crystal, space group, system, theory, result
CoPtSi, #216, -, MACE-MPA-0 (machine-learned potential), shear modulus (VRH average) 64.76 GPa; Young's modulus (Voigt–Reuss–Hill average) 173.6 GPa; elastic stiffness coefficient c11 289.6 GPa; elastic stiffness coefficient c12 127.4 GPa; elastic stiffness coefficient c44 55.69 GPa; polycrystalline Poisson's ratio ν (Hill average) 0.341
Ca₂MgCu₃Sn₄, #21, "Li incorporated on the Ca sublattice, 1/6 substitution", DFT (r2SCAN), substitution energy E_sub 1.74 eV
Hf₂CoN₂, #139, -, DFT (PBEsol), enthalpy of formation -1.53 eV atom⁻¹
Sr₂CuZn₂Sb₃, #194, "neutral Zn self-interstitial, pure-element reservoirs, 48-atom supercell", DFT (r2SCAN), E_form 1.50 eV